Simulation summary

Al5As2Sb3 in I-4m2 / PET-OMAD-S+D3(BJ) (machine-learned potential) (remark: without LO-TO splitting) / highest zone-center phonon frequency: 361 cm-1
InHCl in I4/mmm / r2SCAN (remark: without LO-TO splitting) / highest zone-center phonon frequency: 4372 cm-1
In2Al2P3As in P-4m2, fixed In2Ga2P3As cell / HSE12s (remark: without LO-TO splitting) / highest zone-center phonon frequency: 431 cm-1
Cs2LiAgThO4 in Cm / MACE-MPA-0 (machine-learned potential) (remark: without LO-TO splitting) / highest zone-center phonon frequency: 552 cm-1
InAuSn in F-43m / PBEsol (remark: without LO-TO splitting) / highest zone-center phonon frequency: 115 cm-1
Sr2PbO4-type Cd2SnO4, sheared by +1.2% between the [001] and [010] axes / HSE06 (remark: without LO-TO splitting) / highest zone-center phonon frequency: 624 cm-1
TlCu2InCl6 in R-3, at 4 GPa / HSE06 (remark: without LO-TO splitting) / highest zone-center phonon frequency: 314 cm-1
Ti4Fe in I4/m, at 12 GPa / PET-OMat-S (machine-learned potential) (remark: without LO-TO splitting) / highest zone-center phonon frequency: 312 cm-1